Calculated properties

| compound | symmetry | case | method | remark | result |
|---|---|---|---|---|---|
| GaScSb2SeTe5 | Pm | - | DFT (r2SCAN) | doubtful: it includes the strain energy of another functional's geometry | heat of formation -0.52 eV per atom |
| Hf4N3 | I4/mmm | phosphorus incorporated on the nitrogen sublattice (PN) (site 1 of 2), 6.67% P doping | DFT-PBE | - | near-Fermi-level density of states (DOS, window half-width ≈ 0.4 eV) 0.451 states/eV per atom |
| Co4NiCu | Cm | - | MACE-MPA-0 (machine-learned potential) | - | heat of formation 0.05 eV per atom |
| Fe2PCl | P4mm | - | rev-vdW-DF2 | doubtful | a-axis lattice constant 3.608 Å; c-axis lattice parameter 4.954 Å; ρ_calc 4.587 g/cm³; mean nearest-neighbour distance 2.186 Å; average interlayer spacing 4.954 Å |
| InTe | I4/mcm | (101) surface, 5.4 Å film | PET-OMAD-S (machine-learned potential) | doubtful | surface energy per unit area 0.20 J/m² |
| WTi3N4 | P-3m1 | neutral Ti vacancy (site 2 of 2), 32-atom cell | DFT (r2SCAN) | - | near-Fermi-level density of states (DOS, window half-width ≈ 0.4 eV) 0.386 states/eV per atom |
| (11-20)-oriented InGa2Sb2Bi surface | P3m1 | film 6.7 angstroms in thickness | DFT-PBE | - | vacuum work function 4.26 eV |
| (010)-oriented FeNiB2 surface | Amm2 | film 8.6 angstroms in thickness | DFT-PBEsol | - | vacuum work function 4.79 eV |
| AlN | F-43m | (110) surface, 4.6 Å film | DFT (r2SCAN) | - | surface energy per unit area 2.64 J/m² |
| InGa3Sb3As | Amm2 | neutral copper at an interstitial site (Cu_i), 32-atom supercell, referenced to the pure elements | r²SCAN+D3(BJ)-ATM | - | defect formation enthalpy ΔH_f 1.44 eV |
| (010)-oriented Na3Ag2Cl5 surface | Immm | film 11.0 angstroms in thickness | DFT-PBEsol | - | mean nearest-neighbour distance 2.710 Å; geometric slab thickness excluding atomic radii 8.566 Å; closest atom–atom distance 2.679 Å |
| AuZnGa | - | (10-10)-oriented film, thickness: approx. 12 Å, indexing: ordered cell | DFT-PBEsol | - | near-Fermi-level density of states (DOS, window half-width ≈ 0.2 eV) 0.366 states/eV per atom |